Calculated properties

Crystal & Symmetry & Functional & E$_{ads}$ of OH (BEEF-vdW) [eV] & E$_{ads}$ of OOH (BEEF-vdW) [eV] & BEEF-vdW adsorption energy difference (OH minus OOH) [eV] \\
\hline
CuAu$_{6}$Zn$_{2}$(301) & P4$_{2}$/mnm & BEEF-vdW, on RPBE's structures & 0.17 & 3.45 & -3.28 \\